First-principles data

1. Mg2Ag4Si2SeS7 (Pm): HSEsol (remark: doubtful: it includes the strain energy of another functional's geometry) mixing energy relative to MgAg₂SiSe₄ and MgAg₂SiS₄ in the Pmn21 structure 6.056 meV per atom
2. MgZn₂F₆ (P-31m, trigonal), at p = 8 GPa: r2SCAN unit-cell edge length a 5.019 Å, c lattice constant 4.281 Å, mass density 4.785 g/cm^3, ⟨dNN⟩ 1.971 Å, smallest first-neighbour distance of fluorine 1.964 Å, distance from fluorine to the furthest atom in its first coordination sphere 1.998 Å
3. Mg2ScZrAu2In2 (P-4m2): PET-OMat-S (machine-learned potential) frequency of the lowest Γ-point optical mode (negative values denote imaginary frequencies) 24.94 1/cm
4. germanium dioxide (GeO₂) (Pa-3, cubic): PBEsol calculated band gap 1.14 eV [measured: GeO2 (rutile, P42/mnm): band gap 4.68 eV]